DFT results

Q: What does DD-r2SCAN + one-dimensional multiphonon theory with HSE06 coupling give for As on Si's site next to interstitial Cl in diamond cubic Si (space group Fd-3m) (net spin 0 μB at charge +2 and 1 μB at charge +1) (remark: one charge is never the lowest (negative U); the pair isn't bound at some charges; from an extrapolated curve; such values missed their lab check badly, and real capture can be far faster)?
A: The direct multiphonon-emission cross section for valence-band hole capture at 300 K, q = +1 is 3.7e-18 cm².